DFT results

Q: What does harmonic transition-state theory on rev-vdW-DF2 give for scission of surface-bound CH3C(CH)(O)O into surface-bound CH3C(O)O and CH on Ru(10-11) (remark: this method missed its lab check on barriers)?
A: The log10 of the forward rate constant in s⁻¹ (200 °C) is 11.0, the log10 of the forward rate constant in s⁻¹ (300 °C) is 11.4, the log10 of the forward rate constant in s⁻¹ (400 °C) is 11.7 and the log10 of the backward rate constant in s⁻¹ (300 °C, per site at unit coverages) is -3.3.

Task: estimate the harmonic transition-state theory on r2SCAN+rVV10//rev-vdW-DF2 result for the reaction RhCl(CO)2* + B* → Rh(CO)2* + BCl* on Rh(111) (remark: the same calculation in rev-vdW-DF2 missed its lab check on barriers; the slab's lower magnetic state isn't used).
Answer: log10 of the forward rate constant in s⁻¹ (200 °C, per site at unit coverages) 6.8, log10 of the forward rate constant in s⁻¹ (300 °C, per site at unit coverages) 7.8, log10 of the forward rate constant in s⁻¹ (400 °C, per site at unit coverages) 8.6 and log10 of the backward rate constant in s⁻¹ (300 °C, per site at unit coverages) 4.8

Q: What does harmonic transition-state theory on rev-vdW-DF2 give for the elementary step CH3C(CH2)CH3* + * → CH3C(CH2)CH2* + H* on Mo(110) (remark: this method missed its lab check on barriers)?
A: The log10 of the forward rate constant in s⁻¹ (200 °C) is 9.7, the log10 of the forward rate constant in s⁻¹ (300 °C) is 10.3, the log10 of the forward rate constant in s⁻¹ (400 °C) is 10.7, the log10 of the backward rate constant in s⁻¹ (300 °C, per site at unit coverages) is 1.8 and the log10 of the reaction probability per collision from the gas (300 °C) is 0.0.

Task: estimate the harmonic transition-state theory on optB88-vdW//rev-vdW-DF2 result for the reaction Ir(cyclo[CCH2CH2CHCHCH2CH2CH])(Cp)* → Ir(Cp)* + cyclo[CCH2CH2CHCHCH2CH2CH]* on Ir(111) (remark: the same calculation in rev-vdW-DF2 missed its lab check on barriers; no saddle was found on the path).
Answer: log10 of the forward rate constant in s⁻¹ (200 °C) 0.5, log10 of the forward rate constant in s⁻¹ (300 °C) 3.0, log10 of the forward rate constant in s⁻¹ (400 °C) 4.8 and log10 of the backward rate constant in s⁻¹ (300 °C, per site at unit coverages) 2.4